hybrid DFT (HSE06) gives Hf substituting for Y (next to 2 Al and 6 Zn) in Y4Zn3Al (space group Pmmm) (1 in 16) a substitution energy of 0.80 eV.
r2SCAN+D3(BJ) gives Zr substituting for Hf (site 1 of 3) in Hf3SnO8 (space group P2) (1 in 6) a substitution energy of 0.21 eV.